r²SCAN on HSE06 geometries predicts that interstitial Ta in monoclinic HfO2 (space group P21/c) (charge -2, spin 1/2, about C1 symmetry, nucleus: Hf with 7 O at 2.11 to 2.27 Å, 3.23 Å from the atom with the most spin) (remark: hardly checked against measurements for such a metal; this charge is never the stable one; the orbital term is left out, and may be large; the isotropic part lacks core polarization) has an isotropic ¹⁷⁷Hf hyperfine coupling a of 0.30 MHz and an axial ¹⁷⁷Hf hyperfine coupling b (A∥ = a + 2b) of 3.88 MHz.